Simulation summary

Calculations on Si<sub>2</sub>H<sub>6</sub> on the Ti-ended clean TiN(111) slab (adsorbed without dissociation, 1.08/nm²) with r2SCAN+rVV10 (remark: the slab's magnetism is unchecked; the slab's magnetism is probably much exaggerated; at best metastable, as a reacted form is lower in r2SCAN+rVV10) yield a shortest bond from adsorbate Si to surface Ti of 2.62 Å, a shortest bond from adsorbate H to surface Ti of 1.77 Å, a largest change in silicon-hydrogen bond length on adsorption of 0.195 Å and a largest Si-Si bond length change upon adsorption of 0.017 Å.